According to PET-MAD (a learned potential), a Σ3 (111) twin boundary in copper with sulfur replacing the host atom at the spacious site has an average segregation energy per defect of 0.794 eV, a γ$_{GB}$ of 2.33 J/m² and an excess volume per unit area of 2.62 Å. At the PET-MAD (a learned potential, grain ang: 16, relaxed ang: 12) level, a Σ9(221) grain boundary in Cu with C in hole 1 and C in hole 3 and C for its roomy atom shows an average segregation energy per defect of -0.815 eV, a γ$_{GB}$ of -1.18 J/m² and an excess volume per unit area of 1.19 Å. At the r2SCAN level, a (11-24) Ru GB with S solute in interstitial void 1 shows an average segregation energy per defect of -2.59 eV, a γ$_{GB}$ of 0.655 J/m², an excess volume per unit area of 0.595 Å and a specific resistance AR of 0.6686 fΩ m².